First-principles data

GeGa4STe6 (space group P-3m1) | OFR2 | density of states within about 0.4 eV of the Fermi level 0.404 states/eV per atom
ordered Ga₂Te₀.₇₅Se₀.₂₅ (space group No. 38) | HISS | density of states within about 0.4 eV of the Fermi level 0.225 states/eV per atom
O₁₀Ra (space group No. 123) | rev-vdW-DF2 | density of states within about 0.4 eV of the Fermi level 0.953 states/eV per atom
Au₂Ni₅Rh₄ (space group No. 2), cell parameters taken from Co₂Rh₄Ni₅ | HISS | density of states within about 0.4 eV of the Fermi level 0.313 states/eV per atom | spin polarisation near the Fermi level -30.76 % | largest spin moment on one atom 1.027 μB
In₄Ni₃PtSr₄ (space group No. 6) | r²SCAN | density of states within about 0.4 eV of the Fermi level 0.607 states/eV per atom
TiSe (space group Pnma) | r²SCAN | density of states within about 0.4 eV of the Fermi level 0.573 states/eV per atom
Co₆Fe₅In (space group No. 71), (001) in-plane biaxial strain of +1.6% | HISS | density of states within about 0.4 eV of the Fermi level 0.176 states/eV per atom | spin polarisation near the Fermi level 21.91 % | largest spin moment on one atom 3.347 μB
Cs3NaO8 (space group C2/m) | DFT-LDA | density of states within about 0.4 eV of the Fermi level 1.265 states/eV per atom